According to HSE06+D3(BJ), a near-interface W vacancy in the hBN/1L WSe2 heterostructure (3.2 Å into monolayer WSe2 from interface 2, site bonded to 6 Se) (remark: one site in one model; one charge is only metastable; includes a wider rearrangement of the stack; not converged with the cell's size; this method missed its lab check) has a defect level (+1/0) above the valence band edge of monolayer WSe2 of -0.01 eV, an E_CBM(monolayer WSe2) − ε(+1/0) of 1.76 eV, a transition level above valence band of h-BN (+1/0) of 1.52 eV and a transition level below conduction band of h-BN (+1/0) of 4.01 eV.